First-principles data

- Tl2Co2B2O7 (space group P-31c): PBE+U enthalpy of formation -1.82 eV/atom
- Na3Ta2NbO9 (space group P-3m1): PBE enthalpy of formation -2.61 eV/atom
- Pb2SiGe3 (space group P3m1): optB88-vdW (remark: doubtful: it includes the strain energy of another functional's geometry) enthalpy of formation 0.33 eV/atom
- Ca2ZrPbO6 (space group P4/mmm): MACE-MPA-0 (machine-learned potential) enthalpy of formation -2.41 eV/atom
- ordered AlP0.5As0.5 (space group C2): PBE enthalpy of formation -0.56 eV/atom
- Zr2WMo3N6 (space group P3m1): PBEsol enthalpy of formation -0.87 eV/atom
- Bi2ScAlO6 (space group P4/mmm): LAK (remark: doubtful: it includes the strain energy of another functional's geometry) enthalpy of formation -2.23 eV/atom
- Pb2SnTiO6 (space group Pmm2): r2SCAN (remark: doubtful: it includes the strain energy of another functional's geometry) enthalpy of formation -2.07 eV/atom
- PtCu3Sn4 (space group P2/m): r2SCAN+SOC (remark: doubtful: it includes the strain energy of another functional's geometry) enthalpy of formation -0.13 eV/atom
- ordered Ge0.5Si2.5N4 (space group Pm): r2SCAN (remark: doubtful: it includes the strain energy of another functional's geometry) enthalpy of formation -1.08 eV/atom
- ordered Hf0.5Ti0.5SnS4 (space group C2/m): PET-MAD-S 1.6 (machine-learned potential) enthalpy of formation -1.07 eV/atom
- ordered In0.2Ga0.8As (space group R3m): PBEsol enthalpy of formation -0.26 eV/atom
- Ti5V3Si8 (space group Cmmm): r2SCAN enthalpy of formation -0.43 eV/atom
- Ca2CrAs2O9 (space group P21/m): PBE+U enthalpy of formation -2.38 eV/atom
- Pt2AgCu5 (space group Cmmm): SevenNet-l3i5 (machine-learned potential) enthalpy of formation -0.11 eV/atom
- WReO6 (space group P4/mmm): PBEsol (remark: doubtful) enthalpy of formation -1.92 eV/atom
- MoTi7N8 (space group P2/m): LAK (remark: doubtful: it includes the strain energy of another functional's geometry) enthalpy of formation -1.62 eV/atom
- ordered WS0.5Se1.5, 2D form: PBE enthalpy of formation -0.63 eV/atom
- Zr2TiVSi4 (space group Pmmm): PBE enthalpy of formation -0.44 eV/atom
- SnMoSe2Te2 (space group P3m1): PET-OMat-S (machine-learned potential) (remark: doubtful: it includes the strain energy of another functional's geometry) enthalpy of formation -0.18 eV/atom
- Pd8Ge3Si5 (space group Cm): PET-OMat-S (machine-learned potential) enthalpy of formation -0.49 eV/atom
- MoCoNiSi6 (space group I4mm): RPBE (remark: doubtful: it includes the strain energy of another functional's geometry) enthalpy of formation -0.21 eV/atom
- ordered Sn0.6Si0.4 (space group Cm): LAK (remark: doubtful: it includes the strain energy of another functional's geometry) enthalpy of formation 0.16 eV/atom
- Pt3Pd3GeSi2 (space group P-62m): PBE enthalpy of formation -0.62 eV/atom